Simulation summary

Be$_3$Re (space group Pm$\bar{3}$m)
functional: DFT-PBEsol
theoretical energy gap: 0.0 eV

TaBi$_2$YBa$_4$O$_{12}$ (space group P2/m)
functional: DFT-HSE06
theoretical energy gap: 1.7 eV

Sr2Bi2O5 (space group Pnma)
functional: DFT-HSE06
theoretical energy gap: 3.3 eV

HgMg$_5$S$_6$ (space group C2/c)
functional: DFT-HSE06
theoretical energy gap: 2.2 eV